Computed values

* TaNb₂Re₃ in P3̄m1, (101̄4) face: r2SCAN work function Φ 4.04 eV
* MoTc₂B in Cmcm, (041) face: r2SCAN E_surf 3.27 J/m2